Calculated properties

HSE06 predicts that orthorhombic In₃BP₂As₂ (No. 38) has a formation energy of -0.03 eV per atom. PET-OMAD-S (machine-learned potential) predicts that tetragonal Zn₃BeTe₄ (No. 115) has a formation energy of -0.38 eV per atom. LDA predicts that TlBr2I (C2/m) has a formation energy of -0.75 eV per atom. PBEsol gives BaSnSb2O8 (P-3m1) a formation energy of -1.60 eV per atom. HSE06 gives InGa6Sb5As2 (R3m) (remark: doubtful: it includes the strain energy of another functional's geometry) a formation energy of -0.28 eV per atom. SCAN+rVV10 predicts that monoclinic RbSiH₃ (No. 11) has a formation energy of -0.21 eV per atom. PET-OMAD-S (machine-learned potential) gives rhombohedral Ge₉Sn₅ (No. 160) a formation energy of 0.04 eV per atom. PBEsol predicts that tetragonal Al₂Ga₂InP₅ (No. 119) has a formation energy of -0.42 eV per atom.